r2SCAN+rVV10 run on orthorhombic Ca3In2As4 (space group Pnnm) finished: elastic shear modulus = 33 GPa, E = 83 GPa
r²SCAN run on tetragonal Th3OsC3 (space group P4/mmm) finished: elastic shear modulus = 63 GPa, E = 166 GPa
r2SCAN+rVV10 run on LaScO3 (space group Imma) finished: elastic shear modulus = 83.5 GPa, E = 215 GPa
r²SCAN run on cubic V3Co3Ga2 (space group Pn-3m) finished: elastic shear modulus = 98 GPa, E = 251 GPa
r²SCAN run on hexagonal Zn2InGaO5 (space group P63/mmc) finished: elastic shear modulus = 57 GPa, E = 154 GPa
r²SCAN run on rhombohedral Li4SrP2 (space group R-3m) finished: elastic shear modulus = 38 GPa, E = 89 GPa
r²SCAN run on orthorhombic CaZn (space group Cmcm) finished: elastic shear modulus = 15 GPa, E = 39 GPa
r2SCAN+rVV10 run on Ba2NiZn (space group P63/mmc) finished: elastic shear modulus = 5 GPa, E = 15 GPa
r2SCAN+D4 run on C6ON4 (space group P21/c) finished: elastic shear modulus = 4 GPa, E = 11 GPa
r²SCAN run on Hf4AlC3 (space group P63/mmc) finished: elastic shear modulus = 144 GPa, E = 340 GPa
r²SCAN run on PrFeCo4 (space group P-6m2) finished: elastic shear modulus = 47 GPa, E = 126 GPa
r²SCAN run on monoclinic HfZrO4 (space group P21/c) finished: elastic shear modulus = 104 GPa, E = 269 GPa
r²SCAN run on tetragonal SrPdSn3 (space group I4mm) finished: elastic shear modulus = 20 GPa, E = 53.7 GPa
r²SCAN run on orthorhombic Rb2PO3F (space group Pnma) finished: elastic shear modulus = 12 GPa, E = 31 GPa
r²SCAN run on Mg5Se4S (space group R-3m) finished: elastic shear modulus = 48 GPa, E = 117 GPa
r²SCAN run on rhombohedral LiFe6Ge5 (space group R-3m) finished: elastic shear modulus = 73 GPa, E = 180 GPa